formula, symmetry, system, theory, result
Mg2GeO2S2, "Cm, monoclinic", "(001) plane strained biaxially by +2.4%, remaining dimensions unchanged", DFT (PBEsol), computed smallest direct gap 1.075 eV
PtAu, R-3m, -, DFT (LDA), elastic constant C13 196.3 GPa; elastic constant C33 330.2 GPa; elastic constant C44 34.10 GPa